r2SCAN+rVV10 predicts that ordered AlGe$_{0.75}$Si$_{0.25}$Se (P3m1, trigonal) has an average volume per atom of 24.0 Å³/atom.

r2SCAN predicts that InMgN (P$\bar{3}$m1, trigonal) has a heat of formation of -0.40 eV atom⁻¹.

r2SCAN gives MnZn$_{3}$PrN$_{4}$ (C2/m, monoclinic) (remark: 4f moments left out) a maximum local magnetic moment of 2.90 μB, a volume magnetization μ$_{0M}$ of 0.00 T, a magnitude of the spin polarization at the Fermi level of 0.00 % and a lowest energy among non-FM spin configurations, referenced to FM of -243 meV per magnetic atom.

r2SCAN gives VSc$_{2}$N$_{3}$ (C2/m, monoclinic) a crystal density of 4.84 g/cm^3, a formation energy ΔE$_{cp}$ relative to the most competing phases of 47 meV per atom, an atomisation energy per atom of 6.37 eV atom⁻¹ and an electronic DOS g(E$_{F}$) of 0.15 per eV per atom.